Formula & System & Method & Remark & C_Q (e²qQ/h) of ⁶⁷Zn [MHz] \\
\hline
amorphous InGaZnO4 (cooled at 270 K/ps) & Zn atom (bonded to 3 O and 2 H; to 4 O without the defect; 1.83 Å from the defect) at an O vacancy holding two H (charge 0; as two H on metals; the missing O was bonded to 2 Ga and 1 Zn; nearest metals Zn at 1.8 Å, Ga at 2.0 Å, Ga at 2.2 Å, In at 3.6 Å and Zn at 3.7 Å) & LAK on r2SCAN geometries & such values missed their lab check; a learned potential made the glass; includes a lasting rearrangement of the glass & -28.0 \\
amorphous 1:1:4 indium-gallium-zinc oxide & Zn atom (bonded to 4 O at 1.94 to 2.11 Å), defect-free, quenched sample 2 & r2SCAN with semicore states & such values missed their lab check; a learned potential made the glass & -22.7 \\